First-principles data

Formula; Space group; System; Theory; Remark; Result; observed
silicon carbide; P3m1, #156; +1.12% [0001]/[1-100] shear strain; GW (G0W0@PBEsol); -; computed band gap 2.53 eV; unstrained SiC (6H): band gap = 3.02 eV (below 5 K)
ordered Hf₀.₅Zr₀.₅N; P4/mmm, #123; -; PW91; -; lowest ω_opt(Γ) (< 0 if imaginary) 171.4 cm^-1; -
Li₂Fe₃B; P4₃32, #212; -; PBE; -; magnetic moment per atom 0.95 μ_B/atom; -
InGaSe₃; P6₃/mmc, #194; -; PET-MAD-S 1.6 (machine-learned potential); -; "polycrystalline shear modulus in the Voigt-Reuss-Hill approximation 17.95 GPa; modulus of elasticity (Hill average) 49.15 GPa; elastic stiffness coefficient c11 85.30 GPa; elastic stiffness coefficient c12 70.05 GPa; elastic stiffness coefficient c13 36.18 GPa; elastic stiffness coefficient c33 108.8 GPa"; -
La₂YAlO₆; P4/mmm, #123; -; PBE; -; formation energy per atom -3.10 eV/atom; -
Dy2PrFe6Ni3; R-3m; -; PBE; -; atomic volume 15.4 Å³ per atom; -
NaAgH₂O₂; P2₁2₁2, #18; [100] axis strained uniaxially by +1%; PBEsol; -; "cell length a 6.459 Å; b 6.745 Å; c-axis length 2.943 Å; mass per unit volume 4.271 g/cm3; avg. NN distance r_NN 1.391 Å; smallest first-neighbour distance of sodium 2.303 Å"; -
ErSc; P-6m2; -; PET-OMat-S (machine-learned potential); without LO-TO splitting; maximum zone-center phonon frequency (no LO-TO splitting) 170 cm^-1; -